DFT results

Compound  Space group  System  Functional  Remark  CBM effective mass [m₀]
KMgSb  P4/nmm  -4.5% biaxial strain in the (110) plane  LDA  -  0.27
ScBa2TaO6  P4/mmm  P4/mmm order with 67% unlike pairs  r2SCAN  -  0.63
SnGeSi2O8  R3m  -  PBE  -  0.51
ordered Sn0.25Si0.75O2  P2/m  biaxially strained by +0.8% in the (001) plane  PBE  -  0.42
ordered In0.5Ga0.5P0.75As0.25  Pm  -  r2SCAN  -  0.09
VLiK2S4  Fddd  biaxially strained by -1% in the (001) plane  LDA  -  1.37
ordered MgS0.2Se0.8  I-4m2  -  WC  -  0.19
ordered GeS0.5Se0.5  -  2D form  PBEsol  doubtful  0.20